DFT results

With DFT-r2SCAN, we obtain for tetragonal AuGa4Sc5 in No. 123 an absorption of a small sphere in water (400 to 700 nm) of 15 μm²/μm³ and an absorption of a small sphere in water (700 to 1350 nm) of 4.1 μm²/μm³.
With DFT-r2SCAN, we obtain for hexagonal Al3Co2PtZr3 in No. 189 an absorption of a small sphere in water (400 to 700 nm) of 12 μm²/μm³ and an absorption of a small sphere in water (700 to 1350 nm) of 2.8 μm²/μm³.
Calculations on rhombohedral S2Se3Y6 in No. 166 with r²SCAN+rVV10 yield an absorption of a small sphere in water (400 to 700 nm) of 44 μm²/μm³ and an absorption of a small sphere in water (700 to 1350 nm) of 6.7 μm²/μm³.
With DFT-r2SCAN, we obtain for tetragonal titanium diphosphide in No. 140 an absorption of a small sphere in water (400 to 700 nm) of 9.5 μm²/μm³ and an absorption of a small sphere in water (700 to 1350 nm) of 3.3 μm²/μm³.